DFT results

DFT (LDA) run on HfNbV2S8 [P2/m] finished: a = 6.070 angstrom, b-axis lattice constant = 3.257 angstrom, cell length c = 10.57 angstrom, density = 5.004 g/cm³, average nearest-neighbor distance = 2.333 angstrom, cell angle beta (conventional cell) = 90.08 deg
DFT-PBE run on Si2GeO6 [C222], +3% biaxial strain in (001), no Poisson relaxation finished: me* = 0.52 m_e
DFT-PBE run on LaFe9P5 [P63/mmc] finished: net magnetization = 0.00 Bohr magnetons per atom
PET-OMat-S (machine-learned potential) run on lonsdaleite germanium, -3% biaxial strain in (0001), no Poisson relaxation finished: strain energy per atom = 21.45 meV per atom, average in-plane stress (tensile positive) = -5.111 GPa